DFT results

With PET-OMat-S (machine-learned potential), we obtain for ordered In0.5Ga0.5As [P3m1, #156] a mean atomic volume of 26.8 Å3/atom.
Calculations on ScGa2AlN4 [P-42m, #111] with PBEsol yield a mean atomic volume of 11.8 Å3/atom.
With PBEsol, we obtain for Fe2Ni2AsP [R-3m] a mean atomic volume of 12.1 Å3/atom.
Calculations on Ba3Sc2S6 [I4/mmm, #139] with PBEsol yield a mean atomic volume of 26.9 Å3/atom.